ωB97M-V/SMD//B3LYP-D4 predicts that Si-H oxidation in SiH(GeH₃)₂-H (SiGe model cluster) by CH3COOOH(aq) (3 further explicit waters, etchant at 1 mol/L, one-step oxidation) (remark: this method missed its lab check; the change with temperature is unreliable; B3LYP-D4 and ωB97M-V disagree, so the saddle may be misplaced; probably too high, as this functional overestimates saddles with a long O-O bond) has a largest free energy barrier at 80 °C measured from the reactants or any preceding minimum of 153.8 kJ mol⁻¹ and a decadic logarithm of the Eyring–Polanyi rate per bond in s⁻¹ at 80 °C with etchant at 1 mol dm⁻³ of -9.9.

r2SCAN gives a Ga atom (bonded to 4 O; 3.97 Å from the defect) at an O vacancy holding two H (charge +2; as one H on metal and a hydroxyl; the missing O was bonded to 3 Ga; nearest metals Ga at 1.8 Å, Ga at 1.9 Å, Ga at 2.2 Å, Ga at 3.4 Å and Ga at 3.7 Å) in amorphous gallium zinc oxide with an atomic Ga:Zn ratio of 5:1 (remark: such values missed their lab check; a learned potential made the glass) a quadrupole interaction constant C_Q of the ⁷¹Ga nucleus of -15.4 MHz and a ηQ of 0.64.